Compound & Symmetry & Method & Reflectance dip wavelength [nm] & Reflectance at the local minimum of the reflection spectrum [%] \\
\hline
Ca3Pt2P3 & Cmcm & DFT (r2SCAN) & 610 & 34 \\
Y$_{2}$Ca & #164 & DFT (r2SCAN) & 400 & 40 \\